Compound & Functional & Remark & Closest Ru separation at the diffusion saddle point (lowest-barrier hop) [Å] & Adatom z coordinate at the saddle point of the easiest hop, with the clean surface's topmost atom at z = 0 [Å] & Bader charge at the transition state for the most favourable hop [e] & Magnitude of the adatom's Hirshfeld spin moment at the transition state of the lowest-barrier hop [Bohr magnetons] \\
\hline
Cl adatom on Ru(0001) & r2SCAN+rVV10 & the program warned about an electronic state & 2.42 & 2.02 & -0.49 & 0.00 \\